Simulation summary

Compound & Case & Theory & Remark & Pseudocubic short-axis length [Å] & Second-longest pseudocubic lattice parameter [Å] & Longest pseudocubic lattice parameter [Å] \\
\hline
monoclinic (P21/c) Hf0.5Zr0.5O2 with Y on 3.12% of the cation sites and H on 1.56% of the anion sites & stress-free, one quasi-random Zr16Hf15YO63H cell & PBEsol & not checked against measurements & 5.123 & 5.195 & 5.292 \\
6.25 cat.% La + 3.12 cat.% Ti co-doped tetragonal Hf0.5Zr0.5O2 (P42/nmc) with compensating O vacancies on 1.56% of O sites & stress-free, one quasi-random Zr15Hf14La2TiO63 cell & r²SCAN+rVV10 & not checked against measurements & 5.103 & 5.121 & 5.194 \\